DFT results

r²SCAN gives a tin substitutional on silicon in alpha-quartz SiO2 [P3_221, trigonal] (net charge 0 e) (remark: such values missed their lab check; the frozen core may make Si's shifts 10 to 20% too large) an initial-state Si 2p binding-energy shift from the perfect crystal (mean over 4 atoms 3.2 Å from the defect's centre) of -0.15 eV.
transition-state theory on r²SCAN+rVV10 gives the reaction [C4H9O3P]H* + HfCl4 → [C4H9O3P]HfCl3* + HCl at a full inhibitor layer of butylphosphonic acid (bound by BuPO3H2 + H* → PC4H10O3* + H2; 5.1 per nm²) on H/Si(100)-(2×1) at one H per dimer atom (1.18 nm² supercell, gas pressure 10 Pa) (remark: not checked against measurements; from a constrained structure, not a true saddle; the products lie above the transition state; with estimated vibrations) a Arrhenius activation energy of the reaction from the adsorbed state (250 °C) of 1.87 eV, a log10 of the prefactor of the reaction from the adsorbed state in s⁻¹ (250 °C) of 12.2, a log10 of the rate constant of the reaction from the adsorbed state in s⁻¹ (250 °C) of -5.8 and a log10 of the reaction probability per collision (250 °C) of -21.0.